First-principles data

Task: estimate the r2SCAN meta-GGA result for monoclinic Fe2SeS3 in Pm, No. 6.
Answer: static εr 20.3

Task: estimate the r2SCAN and HSE06 result for BiTiRuO6 in P312.
Answer: static εr 55.4

Task: estimate the r2SCAN meta-GGA result for SrHf(BO3)2 in R-3.
Answer: static εr 10.8

Task: estimate the r2SCAN and r2SCAN+rVV10 result for trigonal ZnS2O6F2 in P-3, No. 147.
Answer: static εr 4.7

Task: estimate the r2SCAN and r2SCAN+rVV10 result for orthorhombic BaAg2SiSe4 in I222, No. 23.
Answer: static εr 11.6

Q: What does r2SCAN meta-GGA give for tetragonal NaNdTiO4 in P4/nmm, No. 129?
A: The static εr is 22.9.

Q: What does r2SCAN meta-GGA give for Sr3Ga2S6 in C2/c?
A: The static εr is 12.0.

Task: estimate the r2SCAN meta-GGA result for Al3BC3 in P63/mmc.
Answer: static εr 14.9

Q: What does r2SCAN+U and HSE06 give for orthorhombic Na2Co(HPO3)2 in P212121, No. 19?
A: The static εr is 7.0.

Q: What does r2SCAN meta-GGA give for hexagonal Ba3Ir(CN)3 in P63/m, No. 176?
A: The static εr is 13.4.

Task: estimate the r2SCAN and r2SCAN+rVV10 result for monoclinic Rb2Ba3Cu2Sb2S10 in C2/m, No. 12.
Answer: static εr 12.0

Task: estimate the r2SCAN and r2SCAN+rVV10 result for trigonal Mo2Te3Se in P3m1, No. 156.
Answer: static εr 16.1

Task: estimate the r2SCAN meta-GGA result for tetragonal Mg2SnSiP4 in I-4, No. 82.
Answer: static εr 10.5

Task: estimate the r2SCAN+U and HSE06 result for rhombohedral CaCoF6 in R-3, No. 148.
Answer: static εr 5.6

Q: What does PBEsol+U give for orthorhombic CrWO4 in Cmmm, No. 65?
A: The static εr is 21.7.

Q: What does r2SCAN meta-GGA give for triclinic Th(HSO4)2(SO4) in P-1, No. 2?
A: The static εr is 8.4.

Task: estimate the r2SCAN and r2SCAN+rVV10 result for monoclinic Zn2Sn2Sb3P in C2, No. 5.
Answer: static εr 17.6

Task: estimate the r2SCAN meta-GGA result for marcasite-type OsP2.
Answer: static εr 27.5

Task: estimate the r2SCAN meta-GGA result for orthorhombic Li2MgBr4 in Cmmm, No. 65.
Answer: static εr 9.9

Q: What does r2SCAN and HSE06 give for K2TcF6 in P-3m1?
A: The static εr is 6.7.

Task: estimate the r2SCAN meta-GGA result for orthorhombic BaLaAlO4 in P212121, No. 19.
Answer: static εr 19.5

Q: What does r2SCAN and r2SCAN+rVV10 give for BaHI in P4/nmm?
A: The static εr is 9.1.

Q: What does r2SCAN+U+rVV10 and HSE06 give for hexagonal RbMnCl3 in P63/mmc, No. 194 (remark: has imaginary modes)?
A: The static εr is 9.3.

Task: estimate the r2SCAN and r2SCAN+rVV10 result for Ga2AlAsSe3 in Cm.
Answer: static εr 10.2